DFT results

harmonic transition-state theory on r²SCAN+rVV10//rev-vdW-DF2 run on Al(N(CH3)2)2(EtCp)(a) → Al(N(CH3)2)(EtCp)(a) + N(CH3)2(a) on aluminum-terminated NiAl(100) (remark: the same calculation in rev-vdW-DF2 missed its lab check on barriers) finished: log10 of the reactive sticking coefficient at 300 °C = 0.0